We ran r2SCAN+rVV10 on Ba-doped tetragonal (P42/nmc) Hf0.5Zr0.5O2 with Ba on 3.12% of cation sites and compensating vacancies on 1.56% of O sites (clamped to the polar phase's (001) plane at +2% biaxial strain, in its own lowest orientation, one quasi-random Zr16Hf15BaO63 cell) (remark: the tetragonal cell is distorted, and is tetragonal only on average) and found that its mean Born effective charge of Ba is 2.80 e, its mean Born effective charge of Hf is 5.22 e, its mean Born effective charge of Zr is 5.31 e and its mean Born effective charge of O is -2.64 e.

We ran r2SCAN+rVV10 on the P21/c monoclinic phase of ZrO2 with Ba dopants at 6.25% of cation sites and charge-neutralizing O vacancies at 3.12% of sites (clamped to the polar phase's (001) plane at +2% biaxial strain, in its own lowest orientation, one quasi-random Zr30Ba2O62 cell) and found that its mean Born effective charge of Ba is 2.89 e, its mean Born effective charge of Zr is 5.27 e and its mean Born effective charge of O is -2.64 e.

When the P21/c monoclinic phase of HfO2 with Ba dopants at 3.12% of cation sites and charge-neutralizing O vacancies at 1.56% of sites (clamped to the polar phase's (111) plane at -2% biaxial strain, in its own lowest orientation, one quasi-random Hf31BaO63 cell) is calculated with r2SCAN+rVV10 (remark: the monoclinic phase is strongly distorted), the mean Born effective charge of Ba is 2.88 e, the mean Born effective charge of Hf is 5.15 e and the mean Born effective charge of O is -2.58 e.